Q: What does LAK on r2SCAN geometries give for an In atom (with a share of the trapped electrons; neighbours O at 2.13, 2.14, 2.35 and 2.55 Å; nearest metal In at 2.91 Å; 5.1 Å from the defect) at an O vacancy holding one H (charge -1; as H on metal; the missing O was bonded to 4 In; nearest metals In at 2.2 Å, In at 2.2 Å, In at 2.2 Å, In at 2.3 Å and In at 3.6 Å) in amorphous multicomponent oxide with In, Ga and Zn cations in a mole ratio of 10:1:1 (remark: such values missed their lab check, which had only other elements; a learned potential made the glass; it may ionize in a larger cell; metals trap two of the electrons, and in HSE06 such forms are almost never as stable as charge +1)?
A: The ¹¹⁵In quadrupole coupling C_Q (eQV_zz/h) is 366 MHz and the EFG tensor asymmetry is 0.89.

Q: What does r2SCAN+rVV10 give for anatase TiO2 with 1 La for Ti and 1 Ta for Ti in 16 formula units (lowest arrangement found, stress-free, space group C2) (remark: not checked against measurements)?
A: The normalized projection of the VBM onto O atoms is 0.96 and the titanium character of the conduction-band-edge states is 0.96.